Simulation summary

[r2SCANh, of the electrons alone, at long wavelengths] scheelite-type barium tungstate (I41/a, No. 88): birefringence = 0.000, refractive index (RI) = 1.781; vs experiment: refractive index = 1.84 (tetragonal, at 1064 nm)
[HSE06, of the electrons alone, at long wavelengths] O8 Ti3 Zr1 (P2, No. 3): birefringence = 0.169, refractive index (RI) = 2.331
[r2SCAN, of the electrons alone, at long wavelengths] Hf2 O6 Ti1 (P21/c, No. 14): birefringence = 0.099, refractive index (RI) = 2.254
[HSE06, on the structure from r2SCAN+U+rVV10, of the electrons alone, at long wavelengths] B1 Cu1 F5 (Pnma, No. 62): birefringence = 0.071, refractive index (RI) = 1.429
[r2SCAN, of the electrons alone, at long wavelengths] Cl1 In1 Sb2 Se4 (C2/m, No. 12): birefringence = 0.570, refractive index (RI) = 3.271
[r2SCAN+U, of the electrons alone, at long wavelengths] O5 Ti1 W1 (P21/c, No. 14): birefringence = 0.211, refractive index (RI) = 2.418
[r2SCAN, of the electrons alone, at long wavelengths] In1 Nb1 O3 (R3m, No. 160): birefringence = 0.219, refractive index (RI) = 2.729
[r2SCAN, of the electrons alone, at long wavelengths] Al14 N15 Sc1 (Cmc21, No. 36): birefringence = 0.047, refractive index (RI) = 2.091
[PBE0, of the electrons alone, at long wavelengths] Ac1 Lu1 O6 Ra1 Ti1 (F-43m, No. 216): birefringence = 0.000, refractive index (RI) = 2.134
[r2SCANh, of the electrons alone, at long wavelengths] N6 Ti2 Zn3 Zr1 (P31m, No. 157): birefringence = 0.378, refractive index (RI) = 2.946
[r2SCANh, of the electrons alone, at long wavelengths] La2 O9 Ti3 (P21/m, No. 11): birefringence = 0.107, refractive index (RI) = 2.300
[r2SCAN, of the electrons alone, at long wavelengths] Al4B6O15 (R3): birefringence = 0.060, refractive index (RI) = 1.608